First-principles data

Calculations on gaseous CuCl(vtms) (name: chloro(vinyltrimethylsilane)copper) with G0W0@ωB97X-D3(BJ)//ωB97X-D3(BJ) (remark: not checked against measurements) yield an E_B of occupied level 7 (numbered from the HOMO, degenerate levels grouped) of 11.1 eV, an E_B of occupied level 8 (numbered from the HOMO, degenerate levels grouped) of 11.2 eV, an E_B of occupied level 9 (numbered from the HOMO, degenerate levels grouped) of 11.3 eV, an E_B of occupied level 10 (numbered from the HOMO, degenerate levels grouped) of 11.8 eV, an E_B of occupied level 11 (numbered from the HOMO, degenerate levels grouped) of 12.9 eV and an E_B of occupied level 12 (numbered from the HOMO, degenerate levels grouped) of 14.0 eV.
Calculations on gaseous WFCl (name: chlorofluorotungsten) with G0W0@ωB97X-D3(BJ)//ωB97X-D3(BJ) (remark: not checked against measurements; a ground state's spin is unsure) yield an E_B of occupied level 7 (numbered from the HOMO, degenerate levels grouped) of 17.2 eV, an E_B of occupied level 8 (numbered from the HOMO, degenerate levels grouped) of 25.7 eV and an E_B of occupied level 9 (numbered from the HOMO, degenerate levels grouped) of 36.6 eV.